Simulation summary

When the surface dissociation step SiICH₂CHCH₂* + * → SiCH₂CHCH₂* + I* on Ni/Si-terminated NiSi(111) is calculated with harmonic transition-state theory on RPBE//rev-vdW-DF2 (remark: the surface itself rearranges; the saddle has no imaginary mode on a rigid slab), the log10(k_f/s⁻¹) at 200 °C is 11.7, the log10(k_f/s⁻¹) at 300 °C is 11.9 and the log10(k_f/s⁻¹) at 400 °C is 11.9.